Calculations on Hf3S3SeTe2 (P31m) (under +2.25% shear between [11-20] and [0001]) with rVV10 (remark: without LO-TO splitting) yield a maximum zone-center phonon frequency (no LO-TO splitting) of 276 1/cm.
With PET-OMAD-S (machine-learned potential), we obtain for Ge5S4Se (I4/mmm) a lowest q = 0 optical phonon frequency ν_opt (minus sign if imaginary) of -95.81 1/cm.
With r2SCAN+SOC, we obtain for Ag8Al (I4/mmm) ((110) biaxial strain, ε = +3%) a DOS within ~0.2 eV of E_F of 0.266 states/eV per atom, a ΔE vs. the undeformed cell of 7.137 meV/atom and an average in-plane stress (tensile positive) of 1.505 GPa.
Calculations on In3Al3Sb2As4 (P3m1) ((11-20) biaxial strain, ε = -3%) with MACE-MPA-0 (machine-learned potential) yield a ΔE vs. the undeformed cell of 16.50 meV/atom and an average in-plane stress (tensile positive) of -3.147 GPa.